At the MACE-MPA-0 (machine-learned potential) level, LiBiV2O7 (space group C2) shows a shear modulus (Hill average) of 18.49 GPa, a Young's modulus (Hill average) of 47.54 GPa, a Poisson's ratio (Hill average) of 0.286, a longitudinal speed of sound in a polycrystal of 3.747 km/s, a transverse speed of sound in a polycrystal of 2.052 km/s and an elastic Debye temperature of 277.6 K.